Computed values

[r2SCAN] YZn5 (space group P6/mmm): 4d-projected electron count per Y site in the occupied bands = 2.9, occupied Y 4d band center relative to the Fermi level = -2.20 eV, 3d-projected electron count per Zn site in the occupied bands = 10, occupied Zn 3d band center relative to the Fermi level = -7.76 eV
[r2SCAN] Ba4AlNbO8 (space group P21/c): 5p-projected electron count per Ba site in the occupied bands = 5.9, barium 5p band centre (filled states only, valence band top at zero) = -10.60 eV, 3p-projected electron count per Al site in the occupied bands = 0.8, aluminum 3p band centre (filled states only, valence band top at zero) = -2.25 eV, 4d-projected electron count per Nb site in the occupied bands = 2.6, niobium 4d band centre (filled states only, valence band top at zero) = -3.30 eV